Calculated properties

r2SCAN+rVV10 run on clean α-Al2O3(0001) surface, surface Al atom (bonded to 3 O, and to C of the adsorbate; 0.5 Å above the adsorbate-free surface's top heavy atom; one of 2 alike) beside reacted InMe3 (split into CH3In (on O) and 2 × CH3 (on Al)), surface concentration Γ = 0.73 nm⁻² (remark: other products may be lower) finished: shortest bond length Al-O = 1.73 Å, longest bond length Al-O = 1.84 Å, bond length Al-C (to the adsorbate) = 1.98 Å